At the HSE06 on r²SCAN geometries level, a Ga atom (bonded to 5 O at 1.85 to 1.99 Å) in amorphous gallium-zinc oxide (1:1 Ga:Zn) (quenched sample no. 8, free of defects) (remark: such values missed their lab check; a learned potential made the glass) shows a NQCC C_Q for Ga-71 of 14.5 MHz.

According to r2SCAN, a Ga atom (bonded to 4 O; to 5 O without the defect; 2.21 Å from the defect) at an O vacancy holding one H (charge +1; as H on metal; the missing O was bonded to 2 Ga and 2 Zn; nearest metals Ga at 2.2 Å, Zn at 2.4 Å, Ga at 2.4 Å, Zn at 2.6 Å and Ga at 3.5 Å) in amorphous Ga-Zn oxide (Ga:Zn = 2:1) (remark: such values missed their lab check; a learned potential made the glass) has a NQCC C_Q for Ga-71 of -17.3 MHz and a quadrupole asymmetry parameter η of 0.55.

According to HSE06 on r²SCAN geometries, a Ga atom (bonded to 4 O; to 5 O without the defect; 2.16 Å from the defect) at an O vacancy (charge +2; the missing O was bonded to 3 Ga; nearest metals Ga at 1.9 Å, Ga at 2.2 Å, Ga at 2.6 Å, In at 2.8 Å and Ga at 3.1 Å) in amorphous indium-gallium oxide (1:2 In:Ga) (remark: such values missed their lab check; a learned potential made the glass; includes a lasting rearrangement of the glass; the sign means little, as η is near 1) has a NQCC C_Q for Ga-71 of -23.0 MHz.

At the r2SCAN level, a Ga atom (bonded to 4 O; to 5 O without the defect; 2.30 Å from the defect) at an O vacancy with one H 3.1 Å away (charge -1; as H on metal; the missing O was bonded to 3 Ga; the metals nearest to the vacant site are Ga at 1.6 Å, Ga at 2.3 Å, Ga at 2.6 Å, Ga at 3.0 Å and Zn at 3.2 Å) in amorphous oxide with a metal composition of In:Ga:Zn = 1:4:1 (remark: such values missed their lab check; a learned potential made the glass; it may ionize in a larger cell; metals trap two of the electrons, and in HSE06 such forms are almost never as stable as charge +1; includes a lasting rearrangement of the glass) shows a NQCC C_Q for Ga-71 of -11.8 MHz and a quadrupole asymmetry parameter η of 0.36.

According to HSE06 on r²SCAN geometries, a Ga atom (bonded to 5 O at 1.87 to 2.09 Å) in amorphous gallium-zinc oxide (5:1 Ga:Zn) (quenched sample no. 3, free of defects) (remark: such values missed their lab check; a learned potential made the glass) has a NQCC C_Q for Ga-71 of 16.1 MHz.

According to LAK on r²SCAN geometries, a Ga atom (bonded to 4 O; 2.89 Å from the defect) at an O vacancy holding one H (charge -1; as H on metal; the missing O was bonded to 1 Ga and 3 Zn; nearest metals Zn at 1.6 Å, Zn at 1.8 Å, Ga at 1.9 Å, Zn at 2.0 Å and In at 3.4 Å) in glassy InGaZnO$_{4}$ (remark: such values missed their lab check; a learned potential made the glass; metals trap two of the electrons, and in HSE06 such forms are almost never as stable as charge +1) has a NQCC C_Q for Ga-71 of 16.7 MHz.

According to r2SCAN, a Ga atom (bonded to 4 O; 3.23 Å from the defect) at an O vacancy with one H 3.0 Å away (charge -1; as H on metal; the missing O was bonded to 3 Ga; the metals nearest to the vacant site are Ga at 1.5 Å, Ga at 1.8 Å, Ga at 2.3 Å, Ga at 3.2 Å and Ga at 3.5 Å) in glassy Ga$_{2}$O$_{3}$ (remark: such values missed their lab check; a learned potential made the glass; metals trap two of the electrons) has a NQCC C_Q for Ga-71 of -18.5 MHz and a quadrupole asymmetry parameter η of 0.17.

According to r2SCAN, a Ga atom (bonded to 4 O and 1 H; to 4 O without the defect; 1.72 Å from the defect) at an O vacancy holding one H (charge +1; as H on metal; the missing O was bonded to 1 In, 1 Ga and 1 Zn; nearest metals Ga at 1.8 Å, Zn at 1.9 Å, In at 2.3 Å, Ga at 3.2 Å and Ga at 3.5 Å) in amorphous oxide with a metal composition of In:Ga:Zn = 3:2:1 (remark: such values missed their lab check; a learned potential made the glass) has a NQCC C_Q for Ga-71 of 14.9 MHz and a quadrupole asymmetry parameter η of 0.17.

According to LAK on r²SCAN geometries, a Ga atom (bonded to 5 O; 3.57 Å from the defect) at an O vacancy (charge +2; the missing O was bonded to 3 Ga and 1 Zn; nearest metals Ga at 2.1 Å, Ga at 2.3 Å, Ga at 2.3 Å, Zn at 2.4 Å and Ga at 3.0 Å) in amorphous oxide with a metal composition of In:Ga:Zn = 1:3:2 (remark: such values missed their lab check; a learned potential made the glass) has a NQCC C_Q for Ga-71 of -5.3 MHz.

According to r2SCAN, a Ga atom (bonded to 5 O at 1.88 to 2.00 Å) (the lower in coupling of 2 such) in amorphous indium-gallium oxide (1:5 In:Ga) (quenched sample no. 5, free of defects) (remark: such values missed their lab check; a learned potential made the glass) has a NQCC C_Q for Ga-71 of 10.1 MHz and a quadrupole asymmetry parameter η of 0.68.

At the r2SCAN level, a Ga atom (bonded to 4 O at 1.83 to 1.88 Å) in amorphous gallium-zinc oxide (1:5 Ga:Zn) (quenched sample no. 5, free of defects) (remark: such values missed their lab check; a learned potential made the glass; the sign means little, as η is near 1) shows a NQCC C_Q for Ga-71 of -8.1 MHz and a quadrupole asymmetry parameter η of 0.97.

According to LAK on r²SCAN geometries, a Ga atom (bonded to 5 O; 3.75 Å from the defect) at an O vacancy holding two H (charge 0; as two H on metals; the missing O was bonded to 1 In and 2 Ga; nearest metals Ga at 1.8 Å, In at 2.2 Å, Ga at 2.4 Å, Ga at 3.4 Å and Ga at 3.8 Å) in amorphous In-Ga-Zn oxide (In:Ga:Zn = 2:3:1) (remark: such values missed their lab check; a learned potential made the glass) has a NQCC C_Q for Ga-71 of -10.5 MHz.

At the r2SCAN level, a Ga atom (bonded to 4 O; 3.92 Å from the defect) at interstitial H (charge -1; as H on metal; nearest metals Zn at 1.8 Å, In at 1.8 Å, Zn at 3.2 Å, Ga at 3.4 Å and Ga at 3.7 Å) in amorphous oxide with a metal composition of In:Ga:Zn = 4:1:1 (remark: such values missed their lab check; a learned potential made the glass; usually not the lowest form at this charge; includes a lasting rearrangement of the glass) shows a NQCC C_Q for Ga-71 of 22.3 MHz and a quadrupole asymmetry parameter η of 0.44.

At the r2SCAN level, a Ga atom (bonded to 4 O; 3.50 Å from the defect) at an O vacancy holding two H (charge +2; as one H on metal and a hydroxyl; the missing O was bonded to 2 In and 2 Ga; nearest metals Ga at 1.9 Å, In at 2.2 Å, In at 2.3 Å, Ga at 3.3 Å and Ga at 3.5 Å) in amorphous indium-gallium oxide (2:1 In:Ga) (remark: such values missed their lab check; a learned potential made the glass) shows a NQCC C_Q for Ga-71 of -13.2 MHz and a quadrupole asymmetry parameter η of 0.79.

At the r2SCAN level, a Ga atom (bonded to 4 O; 2.26 Å from the defect) at an O vacancy (charge +2; the missing O was bonded to 2 In and 1 Ga; nearest metals Ga at 2.3 Å, In at 2.5 Å, In at 2.5 Å, Ga at 2.6 Å and In at 2.9 Å) in amorphous In-Ga oxide (In:Ga = 3:1) (remark: such values missed their lab check; a learned potential made the glass) shows a NQCC C_Q for Ga-71 of 17.3 MHz and a quadrupole asymmetry parameter η of 0.57.

According to LAK on r²SCAN geometries, a Ga atom (bonded to 4 O; 3.52 Å from the defect) at an O vacancy (charge +2; the missing O was bonded to 1 In, 1 Ga and 2 Zn; nearest metals Ga at 2.5 Å, In at 2.6 Å, Zn at 2.6 Å, Zn at 3.4 Å and Ga at 3.5 Å) in amorphous oxide with a metal composition of In:Ga:Zn = 1:2:1 (remark: such values missed their lab check; a learned potential made the glass) has a NQCC C_Q for Ga-71 of -21.7 MHz.

At the LAK on r²SCAN geometries level, a Ga atom (bonded to 4 O; 3.38 Å from the defect) at an O vacancy holding two H (charge 0; as two H on metals; the missing O was bonded to 3 Ga; nearest metals Ga at 1.6 Å, Ga at 2.1 Å, Ga at 2.4 Å, In at 3.3 Å and Ga at 3.4 Å) in amorphous indium-gallium oxide (1:1 In:Ga) (remark: such values missed their lab check; a learned potential made the glass; includes a lasting rearrangement of the glass) shows a NQCC C_Q for Ga-71 of 13.2 MHz.